First-principles data

HSE06 gives orthorhombic Cs3TiF6 (Immm) a sizes of the largest moments within atomic spheres (Ti) of 0.72 μB.